Calculated properties

MgIn₂S₂Se₂ in C2
functional: DFT (PBEsol)
V/N: 26 Å^3/atom

GeHf5N8 in I-4, -0.75% biaxial strain in the (001) plane
functional: PET-OMat-S (machine-learned potential)
energy difference ΔE with respect to the unstrained lattice: 0.919 meV atom⁻¹
mean in-plane normal stress in the tension-positive convention: -0.915 GPa

ordered Si₀.₅Ge₀.₅ in Pmma
functional: DFT (PBEsol)
G_Hill: 55.48 GPa
E_VRH: 135.8 GPa
Hill-averaged Poisson ratio: 0.223
calculated Vickers hardness (empirical relation): 8.378 GPa
aggregate compressional wave velocity VP: 6.320 km/s

WMo₂ in P3̄m1, +1.2% uniaxial strain parallel to [0001]
functional: DFT (PBEsol)
a: 4.420 angstrom
cell length c: 2.753 angstrom
crystallographic density Dx: 13.40 g cm⁻³
average nearest-neighbor distance ⟨dNN⟩: 2.710 angstrom
shortest W nearest-neighbour distance: 2.713 angstrom
distance from tungsten to the furthest atom in its first coordination sphere: 2.753 angstrom

ruthenium diarsenide in Pnnm, in the RuP₂ lattice
functional: hybrid DFT (HSE06)
computed direct band gap: 1.595 eV

Mg₂SnHfO₆ in R3
functional: LAK
hole effective mass mh* harmonically averaged over directions: 1.931 m_0

MnCoPtPd in Pmm2, -1% uniaxial strain parallel to [100]
functional: DFT (PBE)
V/N: 14 Å^3/atom

YVAs₂ in P4/mmm
functional: DFT (PBEsol)
V/N: 20 Å^3/atom